Relaxed structures from a DFT study of Si substituting for Al at the coincidence interface of Al-terminated θ-CuAl2(001) with N-terminated WC-type TaN(0001)

They can include metastable forms and reference structures, such as a clean host or a free molecule. Learned potentials proposed many of the starting structures, and made any amorphous part.

A slab (Al69Cu35N60SiTa45), relaxed in r2SCAN with the first 48 atoms held:
210
Lattice="6.0007 6.0007 0 -12.0015 6.0007 0 0 0 35.67" pbc="T T F"
Ta 0.441 1.294 13.439
Ta 2.414 3.296 13.401
Ta -6.003 5.741 13.444
Ta -8.792 6.501 13.379
Ta -3.972 7.672 13.428
Ta -4.737 10.483 13.443
Ta -2.379 2.1 13.466
Ta -5.167 2.895 13.484
Ta -0.363 4.107 13.478
Ta -3.17 4.881 13.535
Ta 4.445 5.267 13.467
Ta 1.62 6.073 13.479
Ta -1.151 6.881 13.515
Ta -6.811 8.509 13.485
Ta -2.006 9.705 13.464
N 0.851 2.896 14.829
N -1.916 3.66 14.823
N -4.884 4.519 14.79
N -7.643 5.353 14.808
N 0.045 5.705 14.819
N -10.351 6.089 14.806
N -2.757 6.54 14.824
N -5.588 7.357 14.766
N 2.057 7.645 14.844
N -8.462 8.091 14.787
N -3.585 9.213 14.848
N -1.157 0.886 14.882
N 2.834 4.846 14.869
N -6.291 10.122 14.871
N -0.752 8.518 15.038
Al -6.489 4.3 15.822
Al -5.239 8.851 15.843
Al -0.708 2.571 15.868
Al 3.184 6.413 15.864
Al -8.789 6.513 15.942
Al -2.411 8.03 15.896
Al -5.866 11.696 15.854
Al 2.431 3.262 15.98
Cu -4.394 6.072 15.993
Al 0.871 7.958 16.275
Cu -2.256 4.601 16.615
Al 0.235 5.35 16.665
Al -6.303 6.619 17.544
Al -4.516 4.263 17.617
Cu -1.063 0.654 17.703
Cu -2.762 2.56 17.84
Cu -3.429 9.233 17.809
Cu -8.434 8.206 17.868
N -1.25 0.968 6.515
N 0.751 2.969 6.51
N -2.046 3.766 6.535
N -4.841 4.563 6.535
N 2.753 4.971 6.513
N -7.643 5.362 6.508
N -0.044 5.766 6.534
N -10.449 6.167 6.499
N -2.842 6.562 6.536
N -5.645 7.365 6.513
N 1.956 7.767 6.533
N -8.447 8.169 6.498
N -0.841 8.562 6.533
N -3.644 9.365 6.512
N -6.45 10.17 6.506
Ta 0.403 1.316 7.564
Ta -2.394 2.114 7.592
Ta -5.192 2.912 7.6
Ta 2.405 3.318 7.561
Ta -0.393 4.114 7.589
Ta -3.191 4.912 7.605
Ta 4.405 5.317 7.573
Ta -5.993 5.714 7.578
Ta 1.607 6.115 7.591
Ta -8.796 6.516 7.553
Ta -1.191 6.912 7.603
Ta -3.994 7.715 7.579
Ta -6.795 8.516 7.566
Ta -1.992 9.714 7.578
Ta -4.796 10.515 7.564
N -1.177 0.893 9.141
N 0.822 2.896 9.135
N 2.827 4.899 9.14
N -7.568 5.285 9.136
N -10.377 6.09 9.124
N -5.571 7.291 9.14
N -8.372 8.095 9.125
N -3.567 9.287 9.14
N -6.373 10.092 9.134
N -1.974 3.694 9.162
N -4.768 4.488 9.163
N 0.028 5.695 9.161
N -2.766 6.486 9.165
N 2.027 7.694 9.161
N -0.768 8.487 9.162
Ta 0.423 1.292 10.542
Ta 2.426 3.294 10.535
Ta -8.775 6.49 10.525
Ta -6.774 8.494 10.547
Ta -4.773 10.489 10.542
Ta -2.374 2.093 10.571
Ta -5.172 2.892 10.581
Ta -0.375 4.093 10.568
Ta -3.172 4.889 10.588
Ta 4.429 5.293 10.554
Ta -5.971 5.692 10.555
Ta 1.628 6.094 10.569
Ta -1.17 6.891 10.585
Ta -3.97 7.686 10.554
Ta -1.968 9.687 10.557
N -1.175 0.89 11.993
N 0.82 2.891 11.978
N -1.98 3.698 12.025
N -4.779 4.498 12.026
N 2.834 4.899 11.992
N -7.58 5.293 11.98
N 0.025 5.701 12.019
N -10.387 6.095 11.968
N -2.763 6.479 12.026
N -5.59 7.309 11.982
N 2.022 7.7 12.018
N -8.379 8.103 11.964
N -0.774 8.499 12.023
N -3.571 9.29 11.986
N -6.373 10.095 11.997
Cu -10.68 7.269 17.718
Cu 2.16 6.4 18.089
Cu -0.389 3.388 18.163
Cu -6.931 3.857 18.218
Cu -3.79 6.682 18.246
Cu -6.058 9.096 18.196
Al -8.789 5.523 18.515
Al 3.872 4.607 18.902
Al -2.347 4.729 19.229
Al -1.685 7.645 19.219
Al -5.499 11.43 19.332
Al 0.285 5.641 19.515
Al 1.732 2.939 19.608
Al -4.439 2.518 19.699
Al -1.507 1.474 19.807
Al -5.575 5.436 19.811
Al -7.316 7.44 19.908
Al -4.352 8.596 19.931
Cu -0.54 3.565 20.619
Cu 2.412 6.34 20.604
Cu -9.588 6.61 20.57
Cu -6.543 3.351 20.691
Cu -3.495 6.4 20.723
Cu -6.489 9.545 20.705
Al 0.424 1.452 21.845
Al -7.604 5.437 21.818
Al 4.476 5.495 21.797
Al -2.686 2.542 21.906
Al -1.498 5.519 21.914
Al -4.469 10.477 21.923
Al -4.527 4.372 22.018
Al 1.457 4.439 21.973
Al -5.631 7.361 22.023
Al 0.391 7.397 21.974
Al -8.627 8.539 22.032
Al -2.553 8.481 21.954
Cu -0.573 3.466 23.019
Cu -6.564 3.453 23.149
Cu -3.542 6.45 23.134
Cu 2.39 6.454 23.13
Cu -9.586 6.464 23.18
Cu -6.546 9.486 23.204
Al -1.624 1.53 24.073
Al 3.336 4.407 24.097
Al -5.743 11.638 24.08
Al -8.563 4.437 24.186
Al -2.632 4.358 24.181
Al -4.507 8.512 24.207
Al 1.448 2.486 24.301
Al -5.577 5.486 24.337
Al 0.31 5.473 24.265
Al -7.526 7.378 24.3
Al -4.614 2.452 24.351
Al -1.569 7.458 24.362
Cu -0.547 3.39 25.505
Cu -3.583 6.498 25.581
Cu -6.614 3.418 25.655
Al 2.536 6.368 25.846
Al -6.653 9.824 25.871
Al -9.925 6.063 25.987
Cu -2.857 2.734 26.182
Cu -5.72 7.562 26.263
Al -0.709 0.957 26.413
Cu 2.904 4.109 26.526
Al -7.303 5.572 26.535
Al -3.214 9.197 26.465
Al -1.95 5.063 26.71
Cu -8.195 7.826 26.718
Cu 1.336 2.297 26.83
Cu 0.521 5.246 26.775
Al -4.643 4.463 26.867
Cu -1.533 7.452 26.991
Cu 0.935 7.836 27.087
Al -3.843 6.923 28.036
Al -0.489 3.279 28.175
Al -5.279 9.488 28.238
Al -6.826 3.434 28.294
Al 4.562 5.155 28.277
Al -2.745 1.713 28.495
Al -9.06 5.039 28.548
Al -11.23 6.674 28.671
Al -6.681 7.248 28.719
Al 1.921 5.36 28.791
Al -9.122 8.83 28.832
Al -0.732 6.071 28.918
Al -2.863 4.353 29.256
Si -5.263 5.178 29.327

A slab (Al69Cu35N60SiTa45), relaxed in r2SCAN with the first 48 atoms held:
210
Lattice="6.0007 6.0007 0 -12.0015 6.0007 0 0 0 35.67" pbc="T T F"
Ta 0.441 1.294 13.439
Ta 2.414 3.296 13.401
Ta -6.003 5.741 13.444
Ta -8.792 6.501 13.379
Ta -3.972 7.672 13.428
Ta -4.737 10.483 13.443
Ta -2.379 2.1 13.466
Ta -5.167 2.895 13.484
Ta -0.363 4.107 13.478
Ta -3.17 4.881 13.535
Ta 4.445 5.267 13.467
Ta 1.62 6.073 13.479
Ta -1.151 6.881 13.515
Ta -6.811 8.509 13.485
Ta -2.006 9.705 13.464
N 0.851 2.896 14.829
N -1.916 3.66 14.823
N -4.884 4.519 14.79
N -7.643 5.353 14.808
N 0.045 5.705 14.819
N -10.351 6.089 14.806
N -2.757 6.54 14.824
N -5.588 7.357 14.766
N 2.057 7.645 14.844
N -8.462 8.091 14.787
N -3.585 9.213 14.848
N -1.157 0.886 14.882
N 2.834 4.846 14.869
N -6.291 10.122 14.871
N -0.752 8.518 15.038
Al -6.489 4.3 15.822
Al -5.239 8.851 15.843
Al -0.708 2.571 15.868
Al 3.184 6.413 15.864
Al -8.789 6.513 15.942
Al -2.411 8.03 15.896
Al -5.866 11.696 15.854
Al 2.431 3.262 15.98
Cu -4.394 6.072 15.993
Al 0.871 7.958 16.275
Cu -2.256 4.601 16.615
Al 0.235 5.35 16.665
Al -6.303 6.619 17.544
Al -4.516 4.263 17.617
Cu -1.063 0.654 17.703
Cu -2.762 2.56 17.84
Cu -3.429 9.233 17.809
Cu -8.434 8.206 17.868
N -1.25 0.968 6.514
N 0.751 2.969 6.51
N -2.046 3.766 6.535
N -4.841 4.563 6.535
N 2.753 4.971 6.513
N -7.643 5.363 6.508
N -0.045 5.766 6.534
N -10.449 6.167 6.499
N -2.842 6.562 6.536
N -5.645 7.365 6.512
N 1.956 7.767 6.533
N -8.447 8.169 6.498
N -0.841 8.562 6.533
N -3.643 9.365 6.512
N -6.45 10.17 6.506
Ta 0.403 1.315 7.564
Ta -2.394 2.114 7.592
Ta -5.192 2.912 7.6
Ta 2.405 3.318 7.561
Ta -0.393 4.114 7.589
Ta -3.191 4.912 7.605
Ta 4.405 5.317 7.573
Ta -5.994 5.714 7.578
Ta 1.607 6.115 7.591
Ta -8.796 6.516 7.553
Ta -1.191 6.912 7.603
Ta -3.994 7.715 7.578
Ta -6.795 8.516 7.566
Ta -1.992 9.714 7.578
Ta -4.796 10.515 7.564
N -1.177 0.893 9.141
N 0.822 2.896 9.135
N 2.827 4.899 9.139
N -7.568 5.285 9.136
N -10.377 6.09 9.124
N -5.57 7.291 9.14
N -8.372 8.095 9.124
N -3.567 9.287 9.14
N -6.373 10.092 9.134
N -1.975 3.694 9.162
N -4.768 4.488 9.163
N 0.027 5.695 9.161
N -2.766 6.486 9.165
N 2.027 7.694 9.161
N -0.768 8.487 9.162
Ta 0.423 1.292 10.541
Ta 2.426 3.294 10.534
Ta -8.775 6.49 10.525
Ta -6.774 8.494 10.546
Ta -4.773 10.489 10.542
Ta -2.374 2.093 10.57
Ta -5.172 2.892 10.581
Ta -0.375 4.093 10.568
Ta -3.172 4.889 10.588
Ta 4.429 5.293 10.554
Ta -5.972 5.692 10.555
Ta 1.628 6.094 10.569
Ta -1.17 6.891 10.585
Ta -3.97 7.686 10.554
Ta -1.968 9.687 10.557
N -1.175 0.89 11.993
N 0.82 2.891 11.977
N -1.981 3.698 12.025
N -4.779 4.498 12.026
N 2.835 4.899 11.992
N -7.58 5.293 11.98
N 0.025 5.701 12.018
N -10.387 6.095 11.968
N -2.764 6.479 12.026
N -5.59 7.309 11.982
N 2.022 7.7 12.018
N -8.379 8.102 11.964
N -0.774 8.499 12.023
N -3.571 9.29 11.986
N -6.373 10.095 11.996
Cu -10.684 7.269 17.716
Cu 2.168 6.4 18.093
Cu -0.385 3.385 18.168
Cu -6.939 3.861 18.224
Cu -3.792 6.675 18.249
Cu -6.056 9.083 18.194
Al -8.797 5.526 18.513
Al 3.872 4.6 18.868
Al -2.329 4.731 19.223
Al -1.686 7.635 19.22
Al -5.501 11.421 19.324
Al 0.297 5.64 19.529
Al 1.737 2.926 19.597
Al -4.419 2.52 19.718
Al -1.516 1.48 19.801
Al -5.571 5.412 19.82
Al -7.316 7.431 19.898
Al -4.351 8.568 19.926
Cu -0.524 3.562 20.634
Cu 2.416 6.354 20.614
Cu -9.591 6.595 20.574
Cu -6.532 3.326 20.695
Cu -3.495 6.373 20.729
Cu -6.489 9.538 20.689
Al 0.418 1.468 21.823
Al -7.603 5.406 21.781
Al 4.446 5.468 21.774
Al -2.653 2.567 21.915
Al -1.496 5.505 21.927
Al -2.526 8.421 21.943
Al -4.448 10.439 21.887
Al -4.508 4.359 22.042
Al 1.512 4.42 21.95
Al -5.63 7.331 22.006
Al 0.409 7.366 21.985
Al -8.626 8.541 22.007
Cu -0.545 3.477 23.047
Cu 2.446 6.448 23.127
Cu -6.558 3.396 23.163
Cu -9.615 6.426 23.161
Cu -3.501 6.426 23.164
Cu -6.53 9.468 23.187
Al -5.882 11.709 23.924
Al -1.693 1.664 24.132
Al -8.564 4.39 24.121
Al 3.399 4.356 24.248
Al 0.468 5.385 24.191
Al -7.599 7.406 24.239
Al -4.477 8.463 24.152
Al -5.637 5.512 24.256
Al 1.454 2.439 24.353
Al -4.579 2.492 24.381
Al -2.545 4.463 24.367
Al -1.472 7.311 24.453
Cu -0.509 3.474 25.617
Cu -3.624 6.553 25.64
Cu -6.729 3.4 25.652
Al -10.039 5.89 25.82
Al -6.198 9.858 25.828
Al 2.519 6.421 25.856
Cu -5.933 7.407 26.172
Al -0.714 0.823 26.304
Cu -2.771 2.745 26.264
Cu 1.892 4.164 26.313
Cu -8.316 8.459 26.407
Al -3.309 9.259 26.415
Al -7.494 5.569 26.504
Cu 0.035 5.83 26.507
Al -4.835 4.659 26.668
Cu 1.319 1.914 26.887
Cu 0.975 8.03 27.007
Cu -1.747 7.526 27.094
Al -2.249 5.067 27.249
Al 4.283 4.877 27.843
Al -0.114 3.63 28.136
Al -4.169 7.325 28.109
Al -4.929 10.258 28.349
Al -6.566 3.304 28.428
Al -2.334 1.507 28.509
Al 1.776 5.641 28.544
Al -9.07 6.442 28.454
Al -6.82 8.361 28.462
Si -3.814 3.509 28.647
Al 2.514 3.063 28.764
Al 0.235 0.869 28.854
Al -6.274 5.825 28.934
Al -0.608 6.486 28.982

A slab (Al70Cu35N60Ta45), relaxed in r2SCAN with the first 48 atoms held:
210
Lattice="6.0007 6.0007 0 -12.0015 6.0007 0 0 0 35.67" pbc="T T F"
Ta 0.441 1.294 13.439
Ta 2.414 3.296 13.401
Ta -6.003 5.741 13.444
Ta -8.792 6.501 13.379
Ta -3.972 7.672 13.428
Ta -4.737 10.483 13.443
Ta -2.379 2.1 13.466
Ta -5.167 2.895 13.484
Ta -0.363 4.107 13.478
Ta -3.17 4.881 13.535
Ta 4.445 5.267 13.467
Ta 1.62 6.073 13.479
Ta -1.151 6.881 13.515
Ta -6.811 8.509 13.485
Ta -2.006 9.705 13.464
N 0.851 2.896 14.829
N -1.916 3.66 14.823
N -4.884 4.519 14.79
N -7.643 5.353 14.808
N 0.045 5.705 14.819
N -10.351 6.089 14.806
N -2.757 6.54 14.824
N -5.588 7.357 14.766
N 2.057 7.645 14.844
N -8.462 8.091 14.787
N -3.585 9.213 14.848
N -1.157 0.886 14.882
N 2.834 4.846 14.869
N -6.291 10.122 14.871
N -0.752 8.518 15.038
Al -6.489 4.3 15.822
Al -5.239 8.851 15.843
Al -0.708 2.571 15.868
Al 3.184 6.413 15.864
Al -8.789 6.513 15.942
Al -2.411 8.03 15.896
Al -5.866 11.696 15.854
Al 2.431 3.262 15.98
Cu -4.394 6.072 15.993
Al 0.871 7.958 16.275
Cu -2.256 4.601 16.615
Al 0.235 5.35 16.665
Al -6.303 6.619 17.544
Al -4.516 4.263 17.617
Cu -1.063 0.654 17.703
Cu -2.762 2.56 17.84
Cu -3.429 9.233 17.809
Cu -8.434 8.206 17.868
N -1.25 0.968 6.515
N 0.751 2.969 6.51
N -2.046 3.766 6.535
N -4.841 4.563 6.535
N 2.753 4.971 6.513
N -7.643 5.362 6.508
N -0.045 5.766 6.534
N -10.449 6.167 6.499
N -2.842 6.562 6.536
N -5.645 7.365 6.512
N 1.955 7.767 6.533
N -8.447 8.169 6.498
N -0.841 8.562 6.533
N -3.644 9.365 6.512
N -6.45 10.17 6.506
Ta 0.403 1.316 7.564
Ta -2.394 2.114 7.592
Ta -5.192 2.912 7.6
Ta 2.405 3.317 7.561
Ta -0.394 4.114 7.589
Ta -3.191 4.912 7.605
Ta 4.405 5.317 7.573
Ta -5.994 5.714 7.578
Ta 1.607 6.115 7.591
Ta -8.796 6.516 7.553
Ta -1.191 6.912 7.602
Ta -3.994 7.715 7.578
Ta -6.795 8.516 7.566
Ta -1.993 9.714 7.578
Ta -4.796 10.515 7.564
N -1.177 0.893 9.141
N 0.822 2.896 9.135
N 2.827 4.899 9.139
N -7.568 5.285 9.136
N -10.377 6.09 9.124
N -5.571 7.291 9.14
N -8.372 8.095 9.124
N -3.567 9.287 9.14
N -6.373 10.092 9.134
N -1.975 3.694 9.162
N -4.768 4.488 9.163
N 0.027 5.695 9.161
N -2.766 6.486 9.165
N 2.027 7.694 9.161
N -0.768 8.487 9.162
Ta 0.423 1.292 10.541
Ta 2.426 3.294 10.535
Ta -8.775 6.49 10.525
Ta -6.774 8.494 10.546
Ta -4.773 10.489 10.542
Ta -2.374 2.093 10.57
Ta -5.172 2.892 10.581
Ta -0.375 4.093 10.568
Ta -3.172 4.889 10.588
Ta 4.429 5.293 10.554
Ta -5.972 5.692 10.555
Ta 1.628 6.094 10.569
Ta -1.17 6.891 10.585
Ta -3.97 7.686 10.554
Ta -1.968 9.687 10.557
N -1.175 0.89 11.993
N 0.82 2.891 11.978
N -1.98 3.698 12.025
N -4.779 4.498 12.026
N 2.835 4.899 11.992
N -7.58 5.293 11.98
N 0.025 5.701 12.019
N -10.387 6.095 11.968
N -2.764 6.479 12.026
N -5.59 7.309 11.982
N 2.022 7.699 12.018
N -8.379 8.103 11.964
N -0.774 8.499 12.023
N -3.571 9.29 11.986
N -6.373 10.095 11.997
Cu -10.686 7.272 17.716
Cu 2.157 6.402 18.079
Cu -0.386 3.386 18.166
Cu -6.938 3.857 18.228
Cu -6.058 9.088 18.196
Cu -3.794 6.676 18.251
Al -8.799 5.527 18.524
Al 3.869 4.605 18.87
Al -2.338 4.72 19.229
Al -1.691 7.635 19.231
Al -5.499 11.422 19.335
Al 0.299 5.636 19.522
Al 1.74 2.914 19.605
Al -4.438 2.521 19.702
Al -1.488 1.485 19.804
Al -5.588 5.418 19.822
Al -7.33 7.432 19.909
Al -4.353 8.587 19.931
Cu -0.517 3.568 20.632
Cu 2.434 6.35 20.582
Cu -9.592 6.589 20.596
Cu -6.548 3.337 20.702
Cu -3.505 6.378 20.719
Cu -6.495 9.54 20.695
Al -7.614 5.417 21.839
Al 4.469 5.483 21.789
Al 0.429 1.465 21.856
Al -2.653 2.577 21.893
Al 1.519 4.428 21.935
Al -1.49 5.52 21.905
Al -4.459 10.448 21.923
Al -4.53 4.354 22.031
Al -5.646 7.347 22.01
Al 0.41 7.375 21.952
Al -2.546 8.435 21.955
Al -8.627 8.533 22.035
Cu -0.536 3.489 23.043
Cu -3.52 6.429 23.134
Cu 2.45 6.459 23.087
Cu -6.584 3.397 23.169
Cu -9.601 6.431 23.2
Cu -6.541 9.476 23.199
Al -5.839 11.684 23.997
Al -1.651 1.623 24.08
Al -8.602 4.37 24.212
Al 3.393 4.376 24.22
Al 0.495 5.399 24.18
Al -4.514 8.459 24.174
Al -4.594 2.463 24.333
Al -2.557 4.436 24.269
Al -5.667 5.51 24.258
Al -7.586 7.43 24.296
Al 1.459 2.442 24.381
Al -1.487 7.296 24.416
Cu -0.48 3.513 25.621
Cu -3.627 6.49 25.568
Cu -0.742 9.358 25.639
Al -10.022 5.897 25.934
Al 2.558 6.446 25.857
Al -6.262 9.878 25.923
Cu -2.787 2.765 26.098
Cu -5.855 7.421 26.25
Al -0.727 0.933 26.336
Cu 1.98 4.186 26.311
Al -4.745 4.476 26.54
Al -7.459 5.56 26.538
Cu 0.106 5.901 26.484
Cu -8.26 8.35 26.545
Al -3.534 9.12 26.562
Cu 1.329 1.987 26.935
Cu -1.787 7.485 27.023
Al -2.137 4.961 27.119
Cu 1.103 8.039 27.262
Al 4.364 5.088 28.029
Al -3.994 6.731 28.083
Al -0.003 3.768 28.189
Al -0.738 9.356 28.251
Al -2.469 1.924 28.478
Al 1.824 5.783 28.537
Al -9.059 6.543 28.534
Al -6.611 8.451 28.522
Al -4.939 10.537 28.459
Al 2.617 3.182 28.769
Al 0.126 1.083 28.904
Al -0.652 6.499 28.943
Al -6.333 5.822 29.027
Al -4.098 4.017 29.072

A slab (Al69Cu35N60SiTa45), relaxed in r2SCAN with the first 48 atoms held:
210
Lattice="6.0007 6.0007 0 -12.0015 6.0007 0 0 0 35.67" pbc="T T F"
Ta 0.441 1.294 13.439
Ta 2.414 3.296 13.401
Ta -6.003 5.741 13.444
Ta -8.792 6.501 13.379
Ta -3.972 7.672 13.428
Ta -4.737 10.483 13.443
Ta -2.379 2.1 13.466
Ta -5.167 2.895 13.484
Ta -0.363 4.107 13.478
Ta -3.17 4.881 13.535
Ta 4.445 5.267 13.467
Ta 1.62 6.073 13.479
Ta -1.151 6.881 13.515
Ta -6.811 8.509 13.485
Ta -2.006 9.705 13.464
N 0.851 2.896 14.829
N -1.916 3.66 14.823
N -4.884 4.519 14.79
N -7.643 5.353 14.808
N 0.045 5.705 14.819
N -10.351 6.089 14.806
N -2.757 6.54 14.824
N -5.588 7.357 14.766
N 2.057 7.645 14.844
N -8.462 8.091 14.787
N -3.585 9.213 14.848
N -1.157 0.886 14.882
N 2.834 4.846 14.869
N -6.291 10.122 14.871
N -0.752 8.518 15.038
Al -6.489 4.3 15.822
Al -5.239 8.851 15.843
Al -0.708 2.571 15.868
Al 3.184 6.413 15.864
Al -8.789 6.513 15.942
Al -2.411 8.03 15.896
Al -5.866 11.696 15.854
Al 2.431 3.262 15.98
Cu -4.394 6.072 15.993
Al 0.871 7.958 16.275
Cu -2.256 4.601 16.615
Al 0.235 5.35 16.665
Al -6.303 6.619 17.544
Al -4.516 4.263 17.617
Cu -1.063 0.654 17.703
Cu -2.762 2.56 17.84
Cu -3.429 9.233 17.809
Cu -8.434 8.206 17.868
N -1.25 0.968 6.515
N 0.751 2.969 6.51
N -2.046 3.766 6.535
N -4.841 4.563 6.535
N 2.753 4.971 6.513
N -7.643 5.362 6.508
N -0.045 5.766 6.534
N -10.449 6.167 6.499
N -2.842 6.562 6.536
N -5.645 7.365 6.512
N 1.956 7.767 6.533
N -8.447 8.169 6.498
N -0.841 8.561 6.533
N -3.644 9.365 6.512
N -6.45 10.17 6.506
Ta 0.403 1.315 7.564
Ta -2.394 2.114 7.592
Ta -5.192 2.912 7.6
Ta 2.405 3.318 7.561
Ta -0.393 4.114 7.589
Ta -3.191 4.912 7.605
Ta 4.405 5.317 7.573
Ta -5.994 5.714 7.578
Ta 1.607 6.115 7.591
Ta -8.796 6.516 7.553
Ta -1.191 6.912 7.603
Ta -3.994 7.715 7.578
Ta -6.795 8.516 7.566
Ta -1.992 9.714 7.578
Ta -4.796 10.515 7.564
N -1.177 0.893 9.141
N 0.822 2.896 9.135
N 2.827 4.899 9.139
N -7.568 5.285 9.136
N -10.377 6.09 9.124
N -5.571 7.291 9.14
N -8.372 8.095 9.124
N -3.567 9.287 9.14
N -6.373 10.092 9.134
N -1.975 3.694 9.162
N -4.768 4.488 9.163
N 0.027 5.695 9.161
N -2.766 6.486 9.165
N 2.027 7.694 9.161
N -0.768 8.487 9.162
Ta 0.423 1.292 10.541
Ta 2.426 3.294 10.534
Ta -8.775 6.49 10.525
Ta -6.774 8.494 10.546
Ta -4.773 10.489 10.542
Ta -2.374 2.093 10.57
Ta -5.172 2.892 10.581
Ta -0.375 4.093 10.568
Ta -3.172 4.889 10.588
Ta 4.429 5.293 10.554
Ta -5.972 5.692 10.555
Ta 1.628 6.094 10.569
Ta -1.17 6.891 10.585
Ta -3.97 7.686 10.554
Ta -1.968 9.687 10.557
N -1.175 0.89 11.993
N 0.82 2.891 11.977
N -1.98 3.698 12.025
N -4.779 4.498 12.026
N 2.835 4.899 11.992
N -7.58 5.293 11.98
N 0.025 5.701 12.018
N -10.387 6.095 11.968
N -2.764 6.479 12.026
N -5.59 7.309 11.982
N 2.022 7.7 12.018
N -8.379 8.102 11.964
N -0.774 8.499 12.023
N -3.571 9.291 11.986
N -6.373 10.095 11.997
Cu -10.688 7.277 17.709
Cu 2.158 6.4 18.081
Cu -0.39 3.388 18.166
Cu -6.938 3.853 18.226
Cu -3.795 6.677 18.25
Cu -6.054 9.09 18.202
Al -8.799 5.527 18.52
Al 3.873 4.602 18.875
Al -2.346 4.718 19.233
Al -1.687 7.63 19.227
Al -5.503 11.435 19.339
Al 0.292 5.634 19.523
Al 1.737 2.922 19.598
Al -4.477 2.49 19.671
Al -1.5 1.471 19.8
Al -5.588 5.417 19.819
Al -7.324 7.436 19.908
Al -4.345 8.588 19.933
Cu -0.53 3.56 20.626
Cu 2.421 6.349 20.595
Cu -9.587 6.596 20.588
Cu -6.553 3.338 20.707
Cu -3.505 6.383 20.718
Cu -6.483 9.542 20.706
Al 0.427 1.459 21.834
Al -7.616 5.412 21.829
Al 4.454 5.478 21.791
Al -2.685 2.551 21.876
Al 1.508 4.42 21.939
Al -1.486 5.529 21.901
Al -4.45 10.454 21.915
Al -4.544 4.357 22.03
Al -5.64 7.345 22.014
Al 0.412 7.383 21.972
Al -2.542 8.439 21.958
Al -8.627 8.544 22.023
Cu -0.547 3.467 23.02
Cu -3.518 6.441 23.134
Cu 2.428 6.434 23.113
Cu -6.586 3.395 23.184
Cu -9.607 6.438 23.188
Cu -6.529 9.474 23.201
Al -5.846 11.695 23.975
Al -1.689 1.612 24.068
Al -8.594 4.395 24.207
Al -2.628 4.361 24.157
Al 3.404 4.362 24.25
Al 0.453 5.387 24.18
Al -4.487 8.475 24.18
Al -5.67 5.519 24.254
Al -7.581 7.424 24.277
Al 1.479 2.432 24.389
Al -4.62 2.456 24.383
Al -1.49 7.301 24.457
Cu -0.49 3.467 25.536
Cu -3.657 6.592 25.583
Cu -6.731 3.388 25.664
Al -6.241 9.795 25.836
Al -10.088 5.923 25.934
Al 2.499 6.431 25.873
Cu -2.751 2.742 26.201
Al -0.783 0.886 26.295
Cu 1.921 4.144 26.306
Cu -5.885 7.369 26.313
Cu -8.376 8.321 26.441
Al -7.539 5.587 26.535
Cu 0.143 5.901 26.509
Al -4.779 4.611 26.61
Al -3.379 9.131 26.568
Al -2.107 5.092 26.668
Cu 1.196 1.981 27.069
Cu -1.625 7.505 27.166
Cu 1.046 8.14 27.174
Al 4.201 4.912 27.744
Al -0.707 3.292 28.067
Al -3.781 6.717 28.197
Al -6.716 3.475 28.286
Al -5 10.339 28.382
Al -2.719 1.425 28.508
Al -9.148 6.536 28.527
Al -6.82 8.443 28.524
Si 2.632 3.136 28.628
Al 1.528 5.461 28.576
Al -3.451 3.939 28.823
Al -0.036 0.757 28.87
Al -6.259 5.933 28.915
Al -1.081 5.856 29.001
